At the optB88-vdW level, a neutral vacant O site (Va_{O}) (site 7 of 8) in Sc2GeO5 in C2/c (pure-element reservoirs, 48-atom supercell) (remark: doubtful: it includes the strain energy of another functional's geometry) shows a ΔEf of 7.00 eV.